{"formula": "CdHgTe2", "sg": "P3m1", "xc": "DFT-LDA", "G_Hill [GPa]": 14.26, "aggregate Young's modulus Y (VRH) [GPa]": 38.72, "stiffness matrix element C11 [GPa]": 65.49, "stiffness matrix element C12 [GPa]": 38.47, "stiffness matrix element C13 [GPa]": 30.66, "stiffness matrix element C33 [GPa]": 77.22}